Simulation summary

r2SCAN run on monoclinic Ca3Pt7Al2 intermetallic in C2/m, no. 12, neutral Al-on-Ca antisite defect (AlCa) (20-fold site), supercell size: 36 atoms, reference: pure elements finished: E_form = 2.48 eV
MACE-MPA-0 (machine-learned potential) run on monoclinic In6P4AsSb in C2, no. 5, neutral interstitial O atom (O_i), supercell size: 36 atoms, reference: pure elements finished: E_form = -1.65 eV
SevenNet-0 (machine-learned potential) run on K2Cd2STe2 in C2/m, neutral O interstitial, 28-atom cell, from the pure elements finished: E_form = -0.53 eV
MACE-MPA-0+D3(BJ) (machine-learned potential) run on Bi2Sb4S2Te7 in P3m1, neutral Sb-on-S antisite (6-fold site), 45-atom cell, from the pure elements finished: E_form = 1.27 eV
HSE06 run on ScAu4Zn3 in P4/mmm, neutral Zn vacancy (site 3 of 3), 32-atom cell, from the pure elements (remark: doubtful: it includes the strain energy of another functional's geometry) finished: E_form = 0.74 eV
LDA run on rhombohedral PbCdSe2 (lead cadmium selenide) in R3m, no. 160, neutral vacant Cd site (VCd), supercell size: 28 atoms, reference: pure elements (remark: doubtful: it includes the strain energy of another functional's geometry) finished: E_form = 2.83 eV
HSE06 run on hexagonal ScAgGa intermetallic in P-6m2, no. 187, neutral Ag-on-Ga antisite defect (AgGa), supercell size: 36 atoms, reference: pure elements (remark: doubtful: it includes the strain energy of another functional's geometry) finished: E_form = 1.15 eV
PET-OMat-S (machine-learned potential) run on tetragonal SrRh2Sn2 intermetallic in P4/nmm, no. 129, neutral vacant Rh site (VRh) (5-fold site), supercell size: 30 atoms, reference: pure elements finished: E_form = 1.14 eV
LDA run on InGaF6 in P-31c, neutral Ga-on-In antisite, 48-atom cell, from the pure elements (remark: doubtful: it includes the strain energy of another functional's geometry) finished: E_form = -0.14 eV
r2SCAN run on trigonal Ti6CoSe2 (titanium cobalt selenide) in P31m, no. 157, neutral Co-on-Ti antisite defect (CoTi) (12-fold site), supercell size: 27 atoms, reference: pure elements finished: E_form = 1.42 eV
r2SCAN run on trigonal YSc3In2N6 (yttrium scandium indium nitride) in P-3m1, no. 164, neutral vacant N site (VN) (next to 3 In and 3 Y), supercell size: 36 atoms, reference: pure elements finished: E_form = 3.02 eV
PBEsol run on trigonal lanthanum yttrium oxide (LaYO3) in P3m1, no. 156, neutral vacant La site (VLa), supercell size: 30 atoms, reference: pure elements finished: E_form = 12.61 eV
r2SCAN run on CuAu-ordered GaAs0.5Sb0.5, neutral As-on-Ga antisite defect (AsGa), supercell size: 32 atoms, reference: pure elements finished: E_form = 1.78 eV
r²SCAN+D3(BJ) run on InAl3As3Sb in R3m, neutral In interstitial, 32-atom cell, from the pure elements finished: E_form = 3.24 eV
SCAN+rVV10 run on monoclinic InGa4AlSb6 (indium gallium aluminum antimonide) in Pm, no. 6, neutral Al-on-Sb antisite defect (AlSb) (site 5 of 6), supercell size: 24 atoms, reference: pure elements (remark: doubtful: it includes the strain energy of another functional's geometry) finished: E_form = 1.38 eV
HSE06 run on Bi4As3 in R-3m, neutral C interstitial, 28-atom cell, Bi-rich (remark: doubtful: it includes the strain energy of another functional's geometry) finished: E_form = 2.66 eV
vdW-DF-C09 run on Zr3S2Se3Te, neutral Se-on-Zr antisite defect (SeZr) (next to 1 S, 4 Se and 1 Te) in a sheet, supercell size: 27 atoms, reference: pure elements (remark: doubtful: it includes the strain energy of another functional's geometry) finished: E_form = 5.07 eV
vdW-DF run on tetragonal AgSn4Sb5 (silver tin antimonide) in I4/mmm, no. 139, neutral Sn-on-Ag antisite defect (SnAg), supercell size: 50 atoms, reference: pure elements (remark: doubtful: it includes the strain energy of another functional's geometry) finished: E_form = -0.16 eV
PBEsol run on tetragonal Ca2InBi5 intermetallic in I4/mmm, no. 139, neutral Ca-on-In antisite defect (CaIn), supercell size: 32 atoms, reference: pure elements finished: E_form = -1.09 eV
r2SCAN run on Sc4Pd2CuIn in R-3m, neutral Sc-on-Cu antisite, 32-atom cell, from the pure elements finished: E_form = 1.62 eV
PBEsol run on tetragonal VNiGa intermetallic in I4mm, no. 107, neutral vacant Ni site (Va_Ni), supercell size: 27 atoms, reference: pure elements finished: E_form = 1.54 eV
HSE06+D3(BJ) run on trigonal In6Ga2Se7S in P3m1, no. 156, neutral S-on-Ga antisite defect (SGa) (next to 1 In and 3 S), supercell size: 48 atoms, reference: pure elements (remark: doubtful: it includes the strain energy of another functional's geometry) finished: E_form = 2.00 eV
LDA run on hexagonal Ti3Co2Al3 intermetallic in P-62m, no. 189, neutral vacant Ti site (VTi), supercell size: 24 atoms, reference: pure elements (remark: doubtful: it includes the strain energy of another functional's geometry) finished: E_form = 3.65 eV
SOGGA11 run on La2CoCuC in P4/mmm, neutral Co interstitial, 30-atom cell, from the pure elements (remark: doubtful: it includes the strain energy of another functional's geometry) finished: E_form = 0.31 eV